Task: estimate the PET-OMat-S (machine-learned potential) result for the iron gallium germanide Fe2GaGe (space group Fm-3m, no. 225).
Answer: bulk modulus 175 GPa

Q: What does PBEsol give for intermetallic KLiMg2Bi2 (space group P4mm, no. 99)?
A: The bulk modulus is 18 GPa.

Task: estimate the PBEsol result for Y2ZnTiO6 (space group R-3).
Answer: bulk modulus 128 GPa

Task: estimate the PBEsol result for the copper cadmium gallium sulfide CuCd2GaS4 (space group I-4, no. 82).
Answer: bulk modulus 73 GPa

Task: estimate the HSE06 result for the lanthanum nitride La4N3 (space group Pm-3m, no. 221).
Answer: bulk modulus 107 GPa

Task: estimate the PET-OMat-S (machine-learned potential) result for Zn2Cd3S3Te2 (space group R3m, no. 160).
Answer: bulk modulus 46 GPa

Task: estimate the PBEsol result for intermetallic CoPtCu (space group Imm2, no. 44).
Answer: bulk modulus 224 GPa

Q: What does MACE-MPA-0 (machine-learned potential) give for LiZn2ScO4 (space group I-42m)?
A: The bulk modulus is 101 GPa.

Task: estimate the PBEsol result for WZrTi2N4 (space group Pmm2).
Answer: bulk modulus 307 GPa

Q: What does MACE-MPA-0 (machine-learned potential) give for TlSbTeO6 (space group P312, no. 149)?
A: The bulk modulus is 54 GPa.

Q: What does PBEsol give for the cadmium mercury telluride CdHg4Te5 (space group R3m, no. 160)?
A: The bulk modulus is 42 GPa.

Q: What does LDA give for the silver hafnium phosphide Ag2HfP2 (space group P-3m1, no. 164)?
A: The bulk modulus is 130 GPa.